DFT results

formula  space group  functional  result
Sc4RuCu2Ga  R-3m  DFT (r2SCAN)  a-axis length 4.603 Å; c lattice constant 22.66 Å; density ρ 5.724 g/cc; mean nearest-neighbor separation 2.768 Å; avg. distance from Cu to its 14 NNs 3.011 Å
Sc2RuCu  Fm-3m  DFT (r2SCAN)  a-axis length 6.419 Å; density ρ 6.392 g/cc; mean nearest-neighbor separation 2.780 Å; avg. distance from Cu to its 8 NNs 2.780 Å